With rev-vdW-DF2, we obtain for PF3(ads) on Pt(111) a shortest bond from adsorbate P to surface Pt of 2.15 Å and a F-P bond length within the adsorbate of 1.56 Å.